We ran r²SCAN+rVV10 on AsB (P6₃/mmc) (no spin) and found that its volumetric mass density is 3.56 g/cm3 and its cohesive energy (E_coh) is 4.35 eV/atom. In the lab, AsB (zincblende, F-43m) shows a density of 5.22 g/cm³ (300 K).

When intermetallic Ti₂Mo₃Al₅ (Cm) is calculated with r²SCAN, the computed bandgap is 0.0 eV.